According to SevenNet-l3i5 (machine-learned potential), RuRhCo2Al4 (space group I4/mmm) (remark: without LO-TO splitting) has a top zone-centre optical mode of 346 cm⁻¹.

At the SevenNet-0 (machine-learned potential) level, Pb₃RuFe₂O₉ (space group #123) (remark: without LO-TO splitting) shows a top zone-centre optical mode of 517 cm⁻¹.